Computed values

Q: What does binary-encounter-Bethe (BEB) theory on G0W0 levels//ωB97X-D3(BJ) give for gaseous ZnEt(NHtBu) (name: (tert-butylamido)(ethyl)zinc) (remark: not checked against measurements)?
A: The electron-impact TICS at 70 eV is 23.2 Å², the electron-impact TICS at 100 eV is 22.9 Å², the electron-impact TICS at 200 eV is 18.7 Å², the electron-impact TICS at 500 eV is 11.4 Å² and the electron-impact TICS at 1000 eV is 7.05 Å².

Task: estimate the B2GP-PLYP-D3(BJ)//ωB97X-D3(BJ) result for the gas-phase dissociation Ti(NMe2)3(SMe) → Ti(NMe2)2(SMe) + NMe2 (remark: not checked against measurements).
Answer: BDE at 0 K 3.70 eV

Task: estimate the G0W0@ωB97X-D3(BJ)//ωB97X-D3(BJ) result for gaseous Mg(OH)(dmap) (name: (1-dimethylamino-2-propoxo)(hydroxo)magnesium) (remark: not checked against measurements).
Answer: binding energy of occupied level 14, counted from the highest, with levels of like energy grouped 16.3 eV, binding energy of occupied level 15, counted from the highest, with levels of like energy grouped 16.9 eV, binding energy of occupied level 16, counted from the highest, with levels of like energy grouped 17.2 eV, binding energy of occupied level 17, counted from the highest, with levels of like energy grouped 18.8 eV, binding energy of occupied level 18, counted from the highest, with levels of like energy grouped 20.6 eV and binding energy of occupied level 19, counted from the highest, with levels of like energy grouped 22.8 eV

Task: estimate the DFT (r2SCAN) result for vanadium on the La site in hexagonal lanthanum(III) oxide (net spin 1 μB at charge +3 and 0 μB at charge +2) (remark: one charge would lose its carrier to a band; the host also self-traps holes; such energies were too low in their lab check).
Answer: E_abs for hole photoemission to the valence band from q = +3 (vertical) 0.73 eV

Task: estimate the r2SCAN on r2SCAN+rVV10 geometries result for an O atom (bonded to C; one of 7 alike) of intact adsorbed Co2(CO)8 on uncovered (111) face of CoSi2 with a terminal silicon–cobalt–silicon trilayer (coverage 0.91 per nm²) (remark: at best metastable, as a reacted form is lower; a charge-transfer final state, so the main line may lie higher).
Answer: net Bader charge of the core-ionized oxygen atom, core-hole charge included -0.72 e and gain in QTAIM electron population of the adsorbate due to the core hole (exaggerates the charge transfer) 0.87

Q: What does DD-r2SCAN + one-dimensional multiphonon theory with HSE06 coupling give for Al on the C site in 4H-carborundum (on the quasi-cubic site of C, net spin 0 μB at charge +5 and 1 μB at charge +4) (remark: it has rearranged away from the named sites; an unsure charge correction; the repulsion is overstated; such values missed their lab check badly, and real capture can be far faster)?
A: The σp (direct multiphonon, 300 K, q = +4) is 2.7e-24 cm².

Task: estimate the DFT (r2SCAN) result for O on Se's site next to a vacancy of W in 2H-WSe2 (P63/mmc) (2H polytype, at the measured lattice, charge -1, Cs symmetry, local vibrational mode: the 3rd highest of 4) (remark: the ground state's spin is unsure; may lie within the host's longitudinal optical band).
Answer: harmonic vibrational wavenumber 317 cm⁻¹

Task: estimate the one-shot HSE06 on r2SCAN+rVV10 orbitals and geometries result for a free-standing (110) film of 8 cation layers cut from monoclinic (P21/c) Hf0.5Zr0.5O2 (Hf and Zr in alternate planes, with 3 HCl taken up on each face per 38 Å² cell) (remark: not checked against measurements; sensitive to the arrangement of H; the k-mesh can miss a band edge).
Answer: ionization energy (IE) on the side with the higher vacuum energy 8.81 eV, lower of the two faces' vacuum levels minus the valence band edge energy 8.68 eV, electron affinity referenced to the higher of the slab's two vacuum levels 3.92 eV, depth of the conduction band minimum below the lower of the two surface vacuum levels 3.79 eV and calculated bandgap energy (counting any surface states) 4.9 eV